Formula, Case, Functional, Remark, Lower bound on the orders of magnitude by which uptake is faster on W(110) than on Si3N4 at 150 °C, Upper limit of log10 of the uptake rate on W(110) over that on Si3N4 at 150 °C
adsorbate-free W(110) against non-crystalline Si3N4 with 4.3 NH2 and 4.3 NH per square nanometre, "initial uptake of Mo(C6H6)2 after the inhibitor acetic acid (100 Pa; a full layer wherever it stays), gas-phase precursor at a pressure of 10 Pa", transition-state theory on r2SCAN+rVV10 (no better than guessing on published processes), "this method missed its lab check on sticking probabilities; first steps on ideal surfaces, not a film's selectivity; one patch of a glass that a learned potential made; the limits are for a further step that takes 1 s or no time; the slab has a lower form; this approach missed its lab check on selectivity; uptake on Si3N4 is rough; uptake on W(110) is rough", -21.7, -11.8